DFT results

Compound	Symmetry	Case	Theory	Remark	Result
Pd2GeSi	Pmn21	(100) surface, 3.5 Å film	PBE	-	density of states within about 0.2 eV of the Fermi energy 0.403 states/eV per atom
AgCdSb (silver cadmium antimonide)	F-43m	(110)-oriented surface, 9.3 Å film	PBEsol	-	density of states within about 0.2 eV of the Fermi energy 0.298 states/eV per atom
Ni2GeSi	Pmm2	-	PBE	-	density of states within about 0.2 eV of the Fermi energy 0.323 states/eV per atom; average Fermi velocity 5.754 10⁵ m/s
Nb3Mo4 intermetallic	C2/m	(001)-oriented surface, 7.1 Å film	LDA	-	density of states within about 0.2 eV of the Fermi energy 1.048 states/eV per atom
NbWS4	Cm	sheet, 2 layers	r2SCAN+D3(BJ)	-	density of states within about 0.2 eV of the Fermi energy 0.406 states/eV per atom
RuCoSi2	P21	(001) surface, 9.1 Å film	PBEsol	-	density of states within about 0.2 eV of the Fermi energy 0.475 states/eV per atom
TiCoNi2Al2	Amm2	(010) surface, 4.1 Å film	LDA	-	density of states within about 0.2 eV of the Fermi energy 0.766 states/eV per atom
Ag	R-3m	(11-20) surface, 5.7 Å film	PBEsol	-	density of states within about 0.2 eV of the Fermi energy 0.358 states/eV per atom
MnAl12 intermetallic	Im-3	(001)-oriented surface, 7.4 Å film	PBEsol	-	density of states within about 0.2 eV of the Fermi energy 0.416 states/eV per atom
rock-salt HfN(110) slab	Fm-3m	6.4 Å film	PBEsol	doubtful	density of states within about 0.2 eV of the Fermi energy 0.356 states/eV per atom
NbW2CrP2 (niobium tungsten chromium phosphide)	P4mm	(110)-oriented surface, 4.5 Å film	r2SCAN	doubtful	density of states within about 0.2 eV of the Fermi energy 0.541 states/eV per atom
Zr3Al	P63/mmc	-	r2SCAN	-	density of states within about 0.2 eV of the Fermi energy 0.782 states/eV per atom
VRuSi (vanadium ruthenium silicide)	F-43m	(110)-oriented surface, 6.0 Å film	PBEsol	-	density of states within about 0.2 eV of the Fermi energy 1.323 states/eV per atom
Co2ZrSi2 (cobalt zirconium silicide)	I4/mmm	-	rev-vdW-DF2	-	density of states within about 0.2 eV of the Fermi energy 0.508 states/eV per atom
Mg5In intermetallic	P-62m	(10-10)-oriented surface, 4.8 Å film	PBEsol	doubtful	density of states within about 0.2 eV of the Fermi energy 0.662 states/eV per atom
CuSnO2 (copper tin oxide)	P4mm	two-dimensional (2D) nanosheet, 2 layers	PBEsol+D3(BJ)	doubtful	density of states within about 0.2 eV of the Fermi energy 0.334 states/eV per atom
Co2NiSi6 (cobalt nickel silicide)	P-3m1	(11-20)-oriented surface, 3.8 Å film	PBE	-	density of states within about 0.2 eV of the Fermi energy 0.517 states/eV per atom
PtCu4 intermetallic	R-3m	(10-11)-oriented surface, 9.1 Å film	r2SCAN	doubtful: the k-mesh, or the interpolation on it, may be too coarse	density of states within about 0.2 eV of the Fermi energy 0.369 states/eV per atom
Ta(110) slab	Im-3m	18.8 Å film	PBEsol	-	density of states within about 0.2 eV of the Fermi energy 1.358 states/eV per atom
Zr3Si2 (zirconium silicide)	-	(100) thin film, about 11 Å thick, with As for the outermost Si	LDA	-	density of states within about 0.2 eV of the Fermi energy 1.059 states/eV per atom
LiB2C4(010) slab	Amm2	7.9 Å film	RPBE	-	density of states within about 0.2 eV of the Fermi energy 0.450 states/eV per atom
TiTaAl4	Amm2	(010) surface, 5.9 Å film	PBE	-	density of states within about 0.2 eV of the Fermi energy 0.637 states/eV per atom
C49 TiSi2(001) slab	-	5.3 Å film	rSCAN	-	density of states within about 0.2 eV of the Fermi energy 0.471 states/eV per atom
B2 ScRu	Pm-3m	-	LDA	-	density of states within about 0.2 eV of the Fermi energy 0.977 states/eV per atom; average Fermi velocity 4.945 10⁵ m/s